DFT results

Crystal  Space group  System  Theory  Result
ScInAlN3  Imm2  -1.5% uniaxial strain along [001]  PBEsol  maximum first-shell bond length around scandium 2.264 angstrom; mean ε_trans 0.361 %
YScSi2O7  C2  +1.2% biaxial strain in the (001) plane  r²SCAN  maximum first-shell bond length around scandium 2.142 angstrom; strain perpendicular to the (001) plane -1.266 %
monoclinic indium scandium oxide (InScO3)  #12  +3% equibiaxial strain in (010)  PBE  maximum first-shell bond length around scandium 2.325 angstrom; strain perpendicular to the (010) plane -1.774 %
orthorhombic lanthanum scandium aluminum oxide (LaScAl2O6)  #44  +1.5% equibiaxial strain in (010)  PBEsol  maximum first-shell bond length around scandium 2.181 angstrom; strain perpendicular to the (010) plane -1.152 %
orthorhombic La-Sc compound La3Sc  #44  -  r²SCAN  maximum first-shell bond length around scandium 3.807 angstrom
Sc2Se3  Pnma  -1% biaxial strain in the (100) plane  r²SCAN  maximum first-shell bond length around scandium 2.866 angstrom; strain perpendicular to the (100) plane 0.765 %
ScTaO4  Pc  at 6 GPa  PBEsol  maximum first-shell bond length around scandium 2.205 angstrom; dilatation ΔV/V -3.401 %
monoclinic scandium indium nitride (Sc3InN4)  #12  -1.5% equibiaxial strain in (001)  PBEsol  maximum first-shell bond length around scandium 2.283 angstrom; strain perpendicular to the (001) plane 0.829 %
monoclinic scandium aluminum nitride (Sc4AlN5)  #12  -2% equibiaxial strain in (010)  PBE  maximum first-shell bond length around scandium 2.261 angstrom; strain perpendicular to the (010) plane 0.988 %
ScPb2NbO6  Amm2  -3% biaxial strain in the (100) plane  PBE  maximum first-shell bond length around scandium 2.195 angstrom; strain perpendicular to the (100) plane 2.141 %
Sc4TiN4P  Cm  -3% biaxial strain in the (100) plane  PBEsol  maximum first-shell bond length around scandium 2.469 angstrom; strain perpendicular to the (100) plane 1.404 %
orthorhombic scandium lead tantalum oxide (ScPb2TaO6)  #25  uniaxial strain ∥ [001]: -1%  PBE  maximum first-shell bond length around scandium 2.232 angstrom; mean ε_trans 0.244 %
monoclinic scandium indium nitride (Sc7InN8)  #10  at p = 3 GPa  PBE  maximum first-shell bond length around scandium 2.275 angstrom; dilatation ΔV/V -1.488 %
monoclinic scandium aluminum nitride (ScAlN2)  #12  +1% equibiaxial strain in (001)  PBEsol  maximum first-shell bond length around scandium 2.237 angstrom; strain perpendicular to the (001) plane -0.629 %
orthorhombic yttrium scandium indium nitride (YSc2In2N5)  #44  +2% equibiaxial strain in (001)  r²SCAN  maximum first-shell bond length around scandium 2.388 angstrom; strain perpendicular to the (001) plane -0.998 %
monoclinic scandium aluminum nitride (Sc3AlN4)  #6  uniaxial strain ∥ [100]: +2%  PBE  maximum first-shell bond length around scandium 2.423 angstrom; mean ε_trans -0.555 %